Simulation summary

Within LC-ωPBE-D3(BJ)/SMD//B3LYP-D4, the aqueous-phase attack of the HF2⁻ ion that cleaves the Si–N bond of Si(NH2)2F-NHSiH3 (a cluster representing silicon nitride) (associative pathway, 4 additional explicit waters, etchant concentration 1 mol/L) (remark: this method missed its lab check; the change with temperature is unreliable; probably overstates the barrier, as another protonated group would leave first; another path, with a much lower barrier, may be taken instead; ωB97M-V's Si-N barriers are far below those from measured etch rates) is found to have a decadic logarithm of the Eyring–Polanyi rate per bond in s⁻¹ at 80 °C with etchant at 1 mol dm⁻³ of 5.4.
Si-O bond breaking by H2O, with assistance from HF, in the water-solvated SiF3-OSiH3 cluster model of SiO2 (associative pathway, 3 additional explicit waters, etchant concentration 1 mol/L) was studied in ωB97M-V/C-PCM//B3LYP-D4 (remark: this method missed its lab check; the change with temperature is unreliable), where its decadic logarithm of the Eyring–Polanyi rate per bond in s⁻¹ at 80 °C with etchant at 1 mol dm⁻³ equals 3.2.
Within LC-ωPBE-D3(BJ)/SMD//B3LYP-D4, the aqueous-phase reaction of H3PO4, aided by H3O⁺, with the silicon nitride model compound Si(NHSiH3)2F-NHSiH3 to break the Si–N bond (reactants plus 3 explicit H2O, preformed etchant complex conc. 1 M, associative mechanism) (remark: this method missed its lab check; the change with temperature is unreliable; ωB97M-V's Si-N barriers are far below those from measured etch rates) is found to have a log10 of the pseudo-first-order Eyring rate constant per bond in s⁻¹ at 80 °C and 1 mol/L preassociated etchant of 8.7 and a log10 of the pseudo-first-order Eyring rate constant per bond in s⁻¹ at 160 °C and 1 mol/L preassociated etchant of 7.8.
the attack of aqueous OH⁻ on the SiGe cluster model GeH(SiH3)2-GeH3 with cleavage of the Ge–Ge bond (with 3 extra water molecules treated explicitly, 1 mol L⁻¹ etchant, direct pathway involving no adduct) was studied in ωB97M-V/C-PCM//B3LYP-D4 (remark: this method missed its lab check; the change with temperature is unreliable; ωB97M-V's barriers for Ge and SiGe are far above those from measured etch rates), where its decadic logarithm of the Eyring–Polanyi rate per bond in s⁻¹ at 80 °C with etchant at 1 mol dm⁻³ equals -4.2.
Within ωB97M-V/C-PCM//B3LYP-D4, the aqueous cleavage of the Si-O bond of Si(OPO(OH)2)(OSiH3)2-OSiH3 (a cluster model of SiO2) by OH⁻ (associative pathway, 3 additional explicit waters, etchant concentration 1 mol/L) (remark: this method missed its lab check; the change with temperature is unreliable) is found to have a decadic logarithm of the Eyring–Polanyi rate per bond in s⁻¹ at 80 °C with etchant at 1 mol dm⁻³ of 6.7.
Within LC-ωPBE-D3(BJ)/SMD//B3LYP-D4, Si–H bond breaking by F⁻ attack on Si(GeH3)3-H in water (cluster model for SiGe) (associative pathway, 3 additional explicit waters, etchant concentration 1 mol/L) (remark: this method missed its lab check; the change with temperature is unreliable) is found to have a decadic logarithm of the Eyring–Polanyi rate per bond in s⁻¹ at 80 °C with etchant at 1 mol dm⁻³ of -8.5.
Within LC-ωPBE-D3(BJ)/SMD//B3LYP-D4, the aqueous oxidation of the Si-Si bond of SiH(OSiH3)(SiH3)-SiH3 (a cluster model of silicon's native oxide) by HO2⁻ (stepwise oxidation mechanism, 3 additional explicit waters, etchant concentration 1 mol/L) (remark: this method missed its lab check; the change with temperature is unreliable) is found to have a decadic logarithm of the Eyring–Polanyi rate per bond in s⁻¹ at 80 °C with etchant at 1 mol dm⁻³ of 6.0.
the aqueous cleavage of the Si-O bond of Si(OSiH3)2(SiH3)-OSiH3 (a cluster model of silicon's native oxide) by HF with H3O⁺ (reactants plus 3 explicit H2O, preformed etchant complex conc. 1 M, associative mechanism) was studied in r²SCAN-D4/SMD//B3LYP-D4 (remark: this method missed its lab check; the change with temperature is unreliable), where its log10 of the pseudo-first-order Eyring rate constant per bond in s⁻¹ at 80 °C and 1 mol/L preassociated etchant equals 1.9.
Within LC-ωPBE-D3(BJ)/SMD//B3LYP-D4, the aqueous cleavage of the Si-O bond of Si(OSiH3)3-OH (a cluster model of SiO2) by acid hydrolysis with H3O⁺ (3 further explicit waters, etchant at 1 mol/L, associative path) (remark: this method missed its lab check; the change with temperature is unreliable; probably too high, as the hydronium must stay beside the bond) is found to have a decadic logarithm of the Eyring–Polanyi rate per bond in s⁻¹ at 80 °C with etchant at 1 mol dm⁻³ of -0.3 and a decadic logarithm of the Eyring–Polanyi rate per bond in s⁻¹ at 160 °C with etchant at 1 mol dm⁻³ of 0.4.
Within PBE0-D3(BJ)/SMD//B3LYP-D4, the aqueous cleavage of the Si-H bond of Si(OSiH3)3-H (a cluster model of silicon's native oxide) by HF with H3O⁺ (reactants plus 3 explicit H2O, preformed etchant complex conc. 1 M, associative mechanism) (remark: this method missed its lab check; the change with temperature is unreliable) is found to have a log10 of the pseudo-first-order Eyring rate constant per bond in s⁻¹ at 80 °C and 1 mol/L preassociated etchant of -3.2.
the attack of the F⁻ ion on Si(SiH3)3–Cl (a cluster mimicking halogen-etched silicon) with Si–Cl bond cleavage under aqueous conditions (associative pathway, 3 additional explicit waters, etchant concentration 1 mol/L) was studied in ωB97M-V/C-PCM//B3LYP-D4 (remark: this method missed its lab check; the change with temperature is unreliable; rough, as its top isn't a saddle), where its decadic logarithm of the Eyring–Polanyi rate per bond in s⁻¹ at 80 °C with etchant at 1 mol dm⁻³ equals 6.3.